Calculated properties

With HSE06 on r2SCAN geometries, we obtain for an O atom (bonded to 1 In and 2 Zn; to 1 In, 2 Ga and 1 Zn without the defect; 2.73 Å from the defect) at an O vacancy (charge 0; the missing O was bonded to 2 In and 2 Zn; nearest metals In at 1.8 Å, In at 2.2 Å, Zn at 2.5 Å and Zn at 2.6 Å) in amorphous InGaZnO4 of low density (5.24 g/cm³) (remark: such values missed their lab check; a learned potential made the glass) a C_Q(¹⁷O) of 4.65 MHz.